DFT results

Within PET-OMAD-S (machine-learned potential), monoclinic HfMoZrTi2N5 in #8 is found to have an arithmetic mean of the Voigt and Reuss shear moduli of 117.1 GPa, a Young's modulus (Voigt–Reuss–Hill average) of 305.5 GPa, a maximum zone-centre phonon frequency ω_max of the modelled cell of 654.8 cm^-1, a Poisson's ratio from the Hill-averaged bulk and shear moduli of 0.304, an aggregate compressional wave velocity VP of 7.009 km/s and an aggregate shear-wave velocity VS of 3.717 km/s.
trigonal ordered Si1.5Ge0.5C in #156 was studied in GFN1-xTB (tight binding), where its density of states within about 0.4 eV of the Fermi energy equals 0.125 states/eV per atom.
The (11-20) surface of rhombohedral InBP2 in #160 (film thickness 3.6 Å) was studied in PBEsol (remark: doubtful: it includes the strain energy of another functional's geometry), where its surface energy σ equals 0.26 J/m2.
A 2D slab of monoclinic Sb2SSeTe in #11 (2 ML) was studied in PBE+D3, where its ionization energy equals 4.74 eV.